DFT results

At the SevenNet-0 (machine-learned potential) level, tetragonal ZrTaNb2N4 in P4/mmm shows a bulk modulus K of 272 GPa.

At the PET-MAD-S 1.6 (machine-learned potential) level, rhombohedral HfZr2Ti2N5 in R-3m shows a wavenumber of the lowest-lying optical phonon at the Brillouin zone centre (negative if imaginary) of 89.47 1/cm.

According to PET-OMAD-S (machine-learned potential), rhombohedral ordered PbS0.5Te0.5 in R-3m (+0.5% biaxial strain in the (11-20) plane) has a cell volume per atom of 30 Å³/atom.

According to DFT-LDA, diamond-structure Pb has an elastic stiffness coefficient c44 of 16.75 GPa, a Poisson's ratio (Voigt–Reuss–Hill average) of 0.337, a longitudinal wave velocity of the polycrystalline aggregate of 2.384 km s⁻¹, a transverse sound velocity vt of the polycrystalline aggregate of 1.183 km s⁻¹ and a Debye temperature ΘD from the average sound velocity of 118.4 K. Experimentally, Pb (Fm-3m) has a Poisson's ratio of 0.42 (approximate value), a longitudinal speed of sound of 2160 m/s (298 K, annealed) and a transverse speed of sound of 700 m/s (293 K). Experimentally, Pb (fcc, Fm-3m) has a Debye temperature of 88 K.

According to GGA-PBE, rhombohedral InGaO3 in R32 has a unit cell dimension a of 5.332 Å, a cell length c of 14.08 Å, a ρ of 6.683 g/cm^3, a mean nearest-neighbour distance of 2.053 Å, a minimum first-shell distance around Ga of 2.002 Å and a d_max from Ga to its first coordination shell of 2.102 Å.

At the GGA-PBE level, trigonal Sc2TaNbN4 in P3m1 (+2.4% biaxial strain in the (11-20) plane) shows a theoretical energy band gap of 0.0 eV.

At the r²SCAN+D3(BJ) level, trigonal AgAuCuBi in P3m1 (remark: doubtful) shows a ⟨vF⟩ of 9.258 10⁵ m/s.

At the GGA-PBE level, monoclinic MgCdZn2O4 in Pm (remark: without LO-TO splitting) shows a highest optical phonon frequency at Γ of 634 1/cm.